Simulation summary

Formula, Case, Functional, Result
"BCl3 + (CH3)2NNH2 → BCl2NHN(CH3)2 + HCl TS (protolysis, gas phase)", singlet reaction channel, ωB97X-D3(BJ), r(H–Cl) for the bond being formed 1.64 angstrom; Mayer bond index for the forming H-Cl bond 0.50
the gas-phase reaction MoOCl4 + Si(OH)(CH3)(OSiH3)2 → MoO(OSi(CH3)(OSiH3)2)Cl3 + HCl, second reactant: a molecular model of a silanol beside a methyl; surface modeled: a low-k organosilicate, ωB97X-D3(BJ), length of the newly formed H–Cl bond in the second product 1.28 angstrom; MBO(H–Cl) for the new bond in the second product 0.99
gas-phase reaction HfCpCl3 + Si(OOH)(OSiH3)3 → Hf(OOSi(OSiH3)3)CpCl2 + HCl, second reactant: a molecular model of a hydroperoxide; surface modeled: silica, ωB97X-D3(BJ), length of the newly formed H–Cl bond in the second product 1.28 angstrom; MBO(H–Cl) for the new bond in the second product 0.99
the reactant complex of the gas-phase protolysis HfCl4 + HCOOH → Hf(HCOO)Cl3 + HCl, singlet, ωB97X-D3(BJ), H-Cl bond distance (bond that forms during the reaction) 2.10 angstrom; Mayer bond order (MBO) of the H–Cl bond created during the reaction 0.14